r2SCAN+rVV10//rev-vdW-DF2 run on bond scission in Ta(NH)Br5* to give TaBr5* and NH* on the N-terminated ε-TaN(10-11) slab (remark: the same calculation in rev-vdW-DF2 missed its lab check; only an estimate, as no saddle converged; a reactant or product has no intact minimum; further bonds break past the saddle) finished: E_TS − E_IS, with the adsorbed reactant as initial state = 0.64 eV
r2SCAN+rVV10//rev-vdW-DF2 run on CH on Ru(0001) (remark: the same calculation in rev-vdW-DF2 missed its lab check) finished: formation energy ΔE_f with respect to gaseous CH4 and H2 = 0.44 eV
r2SCAN+rVV10 run on free-standing (10-11) film of 3 cation layers cut from hexagonal (P-3m1) La2O3, indexing cell: 3.9 × 3.9 × 6.1 Å, adsorbates: none (remark: not checked against measurements; the film left that phase as it relaxed, and what it became depends on the search) finished: average bond length of 3-fold coordinated O at the surface with the lower vacuum level = 2.35 Å, mean Bader charge on O atoms coordinated by 3 cations on the lower-vacuum-level face = -1.37 e, average bond length of 4-fold coordinated O at the surface with the lower vacuum level = 2.45 Å, mean Bader charge on O atoms coordinated by 4 cations on the lower-vacuum-level face = -1.35 e
transition-state theory on HSE06-D3(BJ)//r2SCAN+rVV10 run on a-HfO2 with an OH site density of 6.7 sites/nm², reaction O-H* + Ru(EtCp)(dmpd) → O-Ru(EtCp)* + Hdmpd (Ru(EtCp)(dmpd) = (2,4-dimethylpentadienyl)(ethylcyclopentadienyl)ruthenium), surface cell area 1.19 nm², p = 10 Pa (remark: r2SCAN+rVV10 missed its lab check on sticking probabilities; one patch of a glass that a learned potential made) finished: Arrhenius parameter E_a for the rate constant from the adsorbed state at 250 °C = 1.54 eV, log10 of the first-order rate constant for reaction of the adsorbed species, in s⁻¹, at 250 °C = -2.9, common logarithm of the rate coefficient for the reverse process (per second) at 250 °C = 7.7, log10 of the fraction of impinging molecules that react at 250 °C = -6.4